First-principles data

hybrid DFT (HSE06) gives monoclinic Ba$_4$CuInS$_6$ (P2$_1$/c, monoclinic) a calculated band gap E$_g$ of 2.49 eV.
DFT (r2SCAN) predicts that the 99Ru Mössbauer spectrum of tetragonal TaRuPt$_2$ (I4/mmm, tetragonal) has a Ru isomer shift relative to Ru metal of -0.27 mm/s, an electric quadrupole interaction parameter eQV_zz for ruthenium of -0.67 mm/s, an electric field gradient V$_{zz}$ at Ru of -8.63 ×10²¹ V/m² and an EFG asymmetry parameter η at the Ru site of 0.00.
DFT (r2SCAN) predicts that monoclinic Ge$_2$SbO$_6$ (C2/c, monoclinic) has a ΔE$_f$ of -1.53 eV atom⁻¹.
r²SCAN+U predicts that monoclinic SrAg$_2$MnV$_2$O$_8$ (C2/c, monoclinic) has a local magnetic moment on Mn of 4.16 Bohr magnetons and a local magnetic moment on V of 0.08 Bohr magnetons.
DFT (r2SCAN) predicts that tetragonal Nb$_2$WFe (P4/mmm, tetragonal) has a shear modulus μ of 62.9 GPa, a Young's modulus of 171 GPa, a Poisson's ratio of 0.36, a density of 11.1 g/cm3, a modulus of hydrostatic compression of 197 GPa and an elastic anisotropy index Aᵁ of 0.55.
r²SCAN+rVV10 gives monoclinic LaPS$_4$ (P2$_1$/c, monoclinic) a m$_e$* at 7° from c of 0.97 mₑ, a conduction-band effective mass along b of 1.1 mₑ and an effective electron mass at 7° to the a* axis of 1.8 mₑ.
r²SCAN+rVV10 gives trigonal CoGa$_2$Se$_4$ (P$\bar{3}$m1, trigonal) a Co 3d PDOS per atom integrated over occupied states of 7.8, a centroid of the occupied Co 3d PDOS (E$_F$ = 0) of -1.45 eV, a Ga 4s PDOS per atom integrated over occupied states of 1.1, a centroid of the occupied Ga 4s PDOS (E$_F$ = 0) of -8.24 eV, a Ga 4p PDOS per atom integrated over occupied states of 1.7 and a Se 4p PDOS per atom integrated over occupied states of 4.4.
hybrid DFT (HSE06) predicts that monoclinic Ca$_2$Cu(PO$_4$)$_2$ (C2/m, monoclinic) has a calculated E$_g$^dir of 4.28 eV.
DFT (r2SCAN) predicts that La4NiIn12 (Im-3m) has a La 5d PDOS per atom integrated over occupied states of 2.4, a centroid of the occupied La 5d PDOS (E$_F$ = 0) of -2.16 eV, a La 4f PDOS per atom integrated over occupied states of 0.1, a centroid of the occupied La 4f PDOS (E$_F$ = 0) of -1.24 eV, a Ni 3d PDOS per atom integrated over occupied states of 8.9 and a centroid of the occupied Ni 3d PDOS (E$_F$ = 0) of -1.87 eV.
DFT (r2SCAN) predicts that MnRh3Ga4 (P4/mmm) has a free-carrier plasma energy without interband screening of 4.10 eV, a lowest principal unscreened plasma frequency of 3.98 eV, an energy of the lowest plasmon mode of 19.05 eV, a solar absorptance of an opaque sample of 44 %, a fraction of daylight transmitted by a 10-nm-thick film of 28 % and a hyperbolic bandwidth of 0.00 eV.
DFT (r2SCAN) gives CeCdAsN (P4/nmm) a density of states effective mass for electrons of 14 mₑ, an effective density of states in the conduction band at room temperature of 1.3e+21 cm⁻³, an energy separation between the two lowest conduction bands of 0.00 eV, an effective mass of a hole (m*$_h$) of 0.40 mₑ, a DOS effective mass m*$_{DOS}$ (holes) of 0.91 mₑ and a valence-band effective DOS at room temperature of 2.2e+19 cm⁻³.
r²SCAN+U shifted to the HSE06 gap predicts that AcV3(BO3)4 (R3) has a lowest photon energy with direct absorption coefficient α$_{dir}$ ≥ 1 μm⁻¹ of 3.11 eV, a calculated E$_{onset}$ − E$_g$ of 0.09 eV, a lowest photon energy with direct absorption coefficient α$_{dir}$ ≥ 10 μm⁻¹ of 3.49 eV, a coefficient of direct absorption for 589 nm light of 0.00 per μm and a maximum theoretical PV efficiency for a 0.5-micrometer-thick absorber (direct absorption only) of 2.9 %.
r²SCAN shifted to the HSE06 gap predicts that tetragonal Ba$_3$Tb$_2$O$_5$Cl$_2$ (I4/mmm, tetragonal) has a long-wavelength refractive index of 1.87, an ε$_{inf}$ of 3.51, a real part of the complex refractive index at 589 nm of 1.90, a long-wavelength Δn of 0.003, a birefringence Δn at 589 nm of 0.003 and an Abbe number of 41.
r²SCAN+rVV10 gives monoclinic C$_{19}$H$_{11}$Cl$_2$F$_3$N$_4$O (Cc, monoclinic) a nearest-neighbour H–N distance of 1.02 Å, a nearest-neighbour C–H distance of 1.07 Å, a nearest-neighbour C–N distance of 1.16 Å, a nearest-neighbour C–O distance of 1.22 Å, a nearest-neighbour C–F distance of 1.34 Å and a N–N nearest-neighbor distance of 1.35 Å.
DFT (r2SCAN) predicts that CaPt3 (R-3m) has a bulk modulus K of 165 GPa.
DFT (r2SCAN) gives monoclinic Li$_2$Cu$_2$IrO$_6$ (C2/m, monoclinic) an effective mass of electrons of 3.70 mₑ.
hybrid DFT (HSE06) gives tetragonal Sr$_2$RuAuN (P4/mmm, tetragonal) a calculated band gap E$_g$ of 0.00 eV.
DFT (r2SCAN) gives orthorhombic Hf$_6$Ru$_5$Rh (Immm, orthorhombic) an absorption cross section per unit volume of a small sphere in water from 400 to 700 nm of 12 μm²/μm³ and an absorption cross section per unit volume of a small sphere in water from 700 to 1350 nm of 5.7 μm²/μm³.
r²SCAN+rVV10 gives RbNpH2Br8 (P-1) a conduction-band effective mass along b of 6.0 mₑ.
r²SCAN+rVV10 gives rhombohedral Ca$_2$RhGa (R3m, rhombohedral) an elastic stiffness constant C$_{11}$ of 75.4 GPa, an elastic stiffness constant C$_{12}$ of 54.0 GPa, an elastic stiffness constant C$_{13}$ of 18.2 GPa, an elastic stiffness constant C$_{33}$ of 29.8 GPa, an elastic stiffness constant C$_{44}$ of 8.7 GPa and an elastic stiffness constant C$_{14}$ of 3.8 GPa.
DFT (r2SCAN) predicts that tetragonal TiRuIr$_2$ (P4/mmm, tetragonal) has an absorption cross section per unit volume of a small sphere in water from 400 to 700 nm of 6.6 μm²/μm³ and an absorption cross section per unit volume of a small sphere in water from 700 to 1350 nm of 4.3 μm²/μm³.
hybrid DFT (HSE06) predicts that Ti2Fe3As2 (R3m) has a calculated E$_g$^dir of 1.83 eV and a bandgap calculated with spin–orbit coupling (SOC) of 1.73 eV.
DFT (r2SCAN) gives orthorhombic Ce$_2$Np$_2$S$_7$ (Imm2, orthorhombic) an average Bader charge of Ce of 1.94 e, an average Bader charge of Np of 2.00 e and an average Bader charge of S of -1.12 e.
DFT (r2SCAN) gives orthorhombic La$_2$YMg$_2$ (Cmmm, orthorhombic) a hyperbolic bandwidth of 0.00 eV and an average interband ε₂ between 800 and 2500 nm of 46.